Simulation summary

| formula | symmetry | system | method | result |
|---|---|---|---|---|
| Pt3Ag2 | C2/m, no. 12 | - | PBEsol | density of states within about 0.4 eV of the Fermi energy 0.830 states/eV per atom |
| Ni3Ag3Sn2 | R-3m, no. 166 | (11-20) surface, 8.7 Å film | r2SCAN | density of states within about 0.2 eV of the Fermi energy 0.477 states/eV per atom |
| Sr2CuNi3P4 | P-4m2 | - | r2SCAN | density of states within about 0.4 eV of the Fermi energy 0.463 states/eV per atom |
| B2PAs | I-42d | (110) surface, 11.5 Å film | LDA+SOC | ionisation energy 5.5 eV |